DFT results

| formula | case | functional | remark | result |
|---|---|---|---|---|
| SiH3SiH2 adsorbed at Co/Si-terminated CoSi(100) with 1.3 nm⁻² of pre-adsorbed iPr-amd | 1.56 nm² cell, iPr-amd: N,N'-diisopropylacetamidinate | rev-vdW-DF2 | - | net charge of the adsorbed species by Bader analysis -0.06 e; ΔWF on adsorption 0.11 eV; highest harmonic wavenumber of the adsorbate 2053 cm-1 |
| RuF5 on Al-terminated RuAl(100) with 5.6 preadsorbed CH3 per nm² | 1.07 nm² cell | rev-vdW-DF2 | the layer rearranges into a higher form than its reference, and a lower one may exist | net charge of the adsorbed species by Bader analysis -2.82 e; ΔWF on adsorption 1.30 eV; highest harmonic wavenumber of the adsorbate 584 cm-1 |
| SiH3SiHSiH3 adsorbed on Si-terminated NbSi2(10-12) precovered with 16.3 F per nm² | 1.53 nm² cell | rev-vdW-DF2 | the surface itself rearranges; the layer rearranges into a lower form than its reference; the layer has a lower arrangement that the search missed; may include a further rebuilding of the surface | net charge of the adsorbed species by Bader analysis 0.39 e; ΔWF on adsorption -0.37 eV; highest harmonic wavenumber of the adsorbate 2202 cm-1 |
| atomic O adsorbed on Ir(211) precovered with 5.5 O per nm² | 1.09 nm² cell | rev-vdW-DF2 | - | net charge of the adsorbed species by Bader analysis -0.68 e; ΔWF on adsorption 0.37 eV; highest harmonic wavenumber of the adsorbate 600 cm-1 |
| SiMe2(NMe2)2 adsorbed on chlorinated rutile TiO2(110), with 2.6 terminal Cl and 2.6 bridging Cl per nm² | coverage 0.87 per nm², intact | r²SCAN+rVV10 | the gap nearly closes, so it's sensitive to the cell and method | net charge of the adsorbed species by Bader partitioning 0.35 e; shift in the local vacuum level above the surface upon adsorption -1.35 eV; absolute net spin population of the adsorbate from Hirshfeld analysis 0.35 μ_B |
| SiHCl3 adsorbed on Ru/Si-terminated CsCl-type RuSi(110) precovered with 14.4 Si per nm² | 0.97 nm² cell | rev-vdW-DF2 | - | net charge of the adsorbed species by Bader analysis -0.04 e; ΔWF on adsorption -0.33 eV; highest harmonic wavenumber of the adsorbate 2234 cm-1 |
| Al(EtCp)I adsorbed on Al-terminated NiAl(100) | - | rev-vdW-DF2 | an adsorbate's ring lies on the surface, and has nearly left its metal | net charge of the adsorbed species by Bader analysis -3.05 e; work function change upon adsorption at one adsorbate per 1.0 nm² -0.10 eV; highest harmonic wavenumber of the adsorbate 3005 cm-1 |
| atomic Cl adsorbed on Si-terminated MnP-type RhSi(011) (axes b < a < c) precovered with 8.8 Cl per nm² | 1.58 nm² cell | rev-vdW-DF2 | - | net charge of the adsorbed species by Bader analysis -0.36 e; ΔWF on adsorption 0.00 eV; highest harmonic wavenumber of the adsorbate 262 cm-1 |